Simulation summary

According to GGA-PBEsol, the (10-11) surface of Ag7In6 (space group No. 166) (4.8 Å film) has a theoretical VBM–CBM gap of 0.0 eV.
According to HSE, Ag2Te3 (space group Immm) has a theoretical VBM–CBM gap of 0.0 eV.